Calculations on the bcc W(001) / 8.3 O atoms per nm² / bcc W(001) junction (listed from the bottom up, close-packed rows parallel) with r²SCAN (remark: an idealized interface; a lower structure may exist) yield a net Bader charge per unit area of the O of -9.8 e/nm².
Calculations on the Os₂Al₃-type Ru₂Al₃(110)–O–Os₂Al₃-type Ru₂Al₃(110) junction with 8 O atoms per nm² (listed from the bottom up, close-packed rows parallel) with r²SCAN (remark: an idealized interface; a lower structure may exist) yield a net Bader charge per unit area of the O of -14.3 e/nm².
With r²SCAN, we obtain for the C54 TiSi2(001) / 7.7 O atoms per nm² / bcc Mo(110) junction (listed from the bottom up, matched at 4:11 surface cells, strained by up to 2%, each crystal's close-packed rows turned from the last one's by 13°, with a the shortest axis and c the longest) (remark: an idealized interface; a lower structure may exist) a net Bader charge per unit area of the O of -11.3 e/nm².
With r²SCAN, we obtain for the Si-terminated fluorite NiSi2(111) / 14.3 O atoms per nm² / Si-terminated fluorite NiSi2(111) junction (listed from the bottom up, close-packed rows parallel, the two leads aligned) (remark: an idealized interface; a lower structure may exist) a net Bader charge per unit area of the O of -24.2 e/nm².